{"compound": "a shorted capacitor of polar (Pca21) Hf0.5Zr0.5O2 (001) between Si-ended CoSi2(001) electrodes", "system": "12 cation planes thick, ordered alloy, fluorite-type CoSi2 strained to fit the film, abrupt single-domain model, polarization counted from cubic fluorite, at the interface that the polarization points toward", "method": "r2SCAN+rVV10", "remark": "not checked against measurements; the electrode is strained by up to 5.1%", "interfacial separation (outermost film cations to first electrode plane) [Å]": 2.31, "buckling of the first electrode layer [Å]": 0.07, "net Bader charge on the half of the electrode adjacent to the interface [e/nm²]": 1.62, "average net Bader charge of the outermost O in the film [e]": -1.49, "max. height of film O above the film's terminating cation layer [Å]": 0.62}
{"compound": "bare tungsten(110)", "system": "reaction Mo(PhEt)2 → C16H19Mo* + H* (by C-H scission; Mo(PhEt)2 = bis(ethylbenzene)molybdenum) at a full inhibitor layer of acetylacetone (enol) (bound by Hacac → C5H7O2* + ½ H2; 2.7 per nm²), 1.48 nm² supercell, gas pressure 10 Pa", "method": "transition-state theory on optB88-vdW//r2SCAN+rVV10", "remark": "not checked against measurements; an unconfirmed saddle; with estimated vibrations", "activation energy of the reaction from the adsorbed state, from the local Arrhenius slope at 250 °C [eV]": 1.49, "log10(k/s⁻¹) from the adsorbed state at 250 °C": -2.7, "log10(k_rev/s⁻¹) at 250 °C": 11.3, "log10 of the reaction probability per impingement at T = 250 °C": -13.2}
{"compound": "Al2Sc", "space_group": "Fd-3m, cubic", "system": "Cl atom occupying a Sc lattice site (Cl_Sc)", "method": "LAK + defect scattering theory", "remark": "not checked against measurements", "residual resistivity increase per at.% of defects, dilute limit [μΩ cm per at.%]": 30.6}
{"compound": "reaction Mo((CH3)3CN)2(N(CH3)2)2(g) + 2 SiH3N(CH3)2(g) → MoSi2(s) + 2 CH3C(CH2)CH3(g) + 4 CH3NCH2(g) + 6 H2(g) + N2(g)", "method": "r2SCAN+rVV10//rev-vdW-DF2", "remark": "this method missed its lab check, putting depositions too far uphill", "electronic energy of reaction [eV]": 5.80, "reaction free energy ΔG(T = 200 °C, pi = 1 bar for each gas) [eV]": -1.88, "reaction free energy ΔG(T = 300 °C, pi = 1 bar for each gas) [eV]": -3.23, "reaction free energy ΔG(T = 400 °C, pi = 1 bar for each gas) [eV]": -4.58}